Simulation summary

vdW-DF-C09 run on Mg2Pd5Ag3Au2 (No. 8) finished: calculated band gap = 0.00 eV
PBEsol+D3 run on LuCu2Si2(100) surface (No. 139), 7.7 Å slab finished: calculated band gap = 0.00 eV; vs measured: bulk LuCu2Si2 (I4/mmm): band gap 0 eV (a metal, no gap)
HSE12 run on CaLaPTe(11-20) surface (No. 160), 15.1 Å slab finished: calculated band gap = 1.54 eV
HSE03+SOC run on BaPt2Al2 (P4/nmm) finished: calculated band gap = 0.00 eV